r2SCAN+rVV10 with HSE06 band edges run on 1L-Ca(OH)2/1L-MoSTe finished: electron barrier from the bottom layer into the top layer = 2.20 eV